Crystal  Symmetry  Theory  Remark  c11 [GPa]  c12 [GPa]  c13 [GPa]  c33 [GPa]  c44 [GPa]
tetragonal hafnium germanate (HfGeO₄)  P-4m2, no. 115  DFT-PBE  doubtful: the cell is unstable against strain in DFT  238.9  259.6  72.80  178.9  -662.8
tetragonal VWN₂  P4/mmm, no. 123  MACE-MPA-0 (machine-learned potential)  -  417.7  441.7  153.9  618.1  10.72
InBN2  P3m1  DFT (LDA)  doubtful: the cell is unstable against strain in DFT  -444.5  836.6  117.5  613.6  22.84
tetragonal ReK₂F₄Cl₂  P4/mmm, no. 123  SevenNet-l3i5 (machine-learned potential)  -  81.60  27.01  8.74  35.43  -0.02